Simulation summary

Within r2SCAN molecular dynamics, the Al primary knock-on atom (PKA) in AlN (aluminum nitride) (P63mc) (hexagonal wurtzite lattice, struck atom bound to 4 nitrogen atoms, cell of 192 atoms at 0 K, a single 51.4 eV recoil in the [-0.51 0.89 -0.38 -1] direction, 42° from heading straight for a bonded atom, initial line of flight missing the nitrogen atom 4.3 Å ahead by 0.5 Å) is found to have a distance of the struck atom from its site (at 35.64 fs) of 4.05 Å, a distance of the struck atom from its site (at 54.31 fs) of 4.60 Å, a distance of the struck atom from its site (at 81.29 fs) of 4.93 Å, a distance of the struck atom from its site (at 120.12 fs) of 4.68 Å, a distance of the struck atom from its site (at 181.94 fs) of 4.91 Å and a distance of the struck atom from its site (at 271.56 fs) of 4.46 Å. Within r2SCAN molecular dynamics, the As primary knock-on atom (PKA) in GaAs (gallium arsenide) (F-43m) (individual trajectory, 144-atom cell, T = 0 K, struck atom bound to 4 Ga atoms and given 11.9 eV of kinetic energy, directed about 3° from [111] and 68° from the direction of a bonding partner, Ga atom 4.2 Å forward along the recoil axis at a lateral offset of 2.1 Å) is found to have a distance of the struck atom from its site (at 680.11 fs) of 4.56 Å. Within r2SCAN molecular dynamics, the C primary knock-on atom (PKA) in SiC (silicon carbide) (F-43m) (184-atom simulation box at 0 K, one trajectory at recoil energy 18.8 eV, 4 bonded Si neighbours, knock-on direction tilted approx. 3° from [100] and 52° from the direction towards one of them, C atom 4.3 Å forward along the recoil axis and 0.2 Å off it) is found to have a distance of the struck atom from its site (at 2.59 fs) of 0.44 Å, a distance of the struck atom from its site (at 3.24 fs) of 0.55 Å, a distance of the struck atom from its site (at 5.26 fs) of 0.84 Å, a distance of the struck atom from its site (at 7.49 fs) of 1.13 Å, a distance of the struck atom from its site (at 10.99 fs) of 1.51 Å and a distance of the struck atom from its site (at 16.26 fs) of 2.03 Å. Within r2SCAN molecular dynamics, a recoiling Al atom in Al2O3 (corundum structure, bonded to 6 O, 190-atom cell at 0 K, kicked along [0.57 0.43 -1 -0.31], 3° from pointing at a bonded neighbour, on a line that passes 0.1 Å from the O atom 1.9 Å ahead, one trajectory after a recoil of 39.1 eV) is found to have a distance of the struck atom from its site (at 36.37 fs) of 0.99 Å, a distance of the struck atom from its site (at 53.55 fs) of 0.89 Å, a distance of the struck atom from its site (at 81.15 fs) of 0.54 Å, a distance of the struck atom from its site (at 122.17 fs) of 0.23 Å and a distance of the struck atom from its site (at 181.43 fs) of 0.08 Å. Within r2SCAN molecular dynamics, the Si primary knock-on atom (PKA) in ordered Si0.5Ge0.5 (F-43m) (10.9 eV PKA bonded to 4 Ge, 144-atom supercell, 0 K, recoil along [0.34 0.92 -1], 49° from the direction to a bonded neighbor, impact parameter 1.0 Å relative to the Si atom 3.8 Å ahead, single trajectory) is found to have a distance of the struck atom from its site (at 415.38 fs) of 4.58 Å. A recoiling N atom in Si3N4 (β-Si3N4 structure, off the threefold axes, bonded to 3 Si, 182-atom cell at 0 K, kicked along [0.1 -0.05 -0.05 1], 38° from pointing at a bonded neighbour, on a line that passes 1.1 Å from the Si atom 1.4 Å ahead, one trajectory after a recoil of 20.6 eV) was studied in r2SCAN molecular dynamics, where its distance of the struck atom from its site (at 292.77 fs) equals 3.65 Å. A recoiling O atom in SiO2 (α-quartz structure, bonded to 2 Si, 180-atom cell at 0 K, kicked about 3° off [0001], 68° from pointing at a bonded neighbour, on a line that passes 1.2 Å from the O atom 3.0 Å ahead, one trajectory after a recoil of 14.3 eV) was studied in r2SCAN molecular dynamics, where its distance of the struck atom from its site (at 2.59 fs) equals 0.34 Å, its distance of the struck atom from its site (at 4.4 fs) equals 0.56 Å, its distance of the struck atom from its site (at 6.31 fs) equals 0.78 Å, its distance of the struck atom from its site (at 8.34 fs) equals 1.00 Å, its distance of the struck atom from its site (at 12.95 fs) equals 1.43 Å and its distance of the struck atom from its site (at 18.99 fs) equals 1.86 Å. A recoiling Si atom in Si (Fd-3m) (bonded to 4 Si, 144-atom cell at 0 K, kicked about 3° off [211], 22° from pointing at a bonded neighbour, on a line that passes 0.9 Å from the Si atom 2.2 Å ahead, one trajectory after a recoil of 15.7 eV) was studied in r2SCAN molecular dynamics, where its distance of the struck atom from its site (at 3.27 fs) equals 0.34 Å, its distance of the struck atom from its site (at 5.54 fs) equals 0.56 Å, its distance of the struck atom from its site (at 8.03 fs) equals 0.77 Å, its distance of the struck atom from its site (at 11.06 fs) equals 0.98 Å, its distance of the struck atom from its site (at 16.67 fs) equals 1.22 Å and its distance of the struck atom from its site (at 24.75 fs) equals 1.47 Å. Within r2SCAN molecular dynamics, the Ge primary knock-on atom (PKA) in Ge (germanium) (Fd-3m) (single 20.6 eV recoil along [-1 0.19 0] in a 144-atom cell at 0 K, 4-fold Ge coordination, launched 47° from the vector to a bonded neighbour, initial line of flight passing 1.5 Å from the Ge atom 4.5 Å ahead) is found to have a distance of the struck atom from its site (at 5.9 fs) of 0.43 Å, a distance of the struck atom from its site (at 9.04 fs) of 0.66 Å, a distance of the struck atom from its site (at 12.3 fs) of 0.88 Å, a distance of the struck atom from its site (at 17.47 fs) of 1.21 Å, a distance of the struck atom from its site (at 26.73 fs) of 1.77 Å and a distance of the struck atom from its site (at 40.26 fs) of 2.55 Å.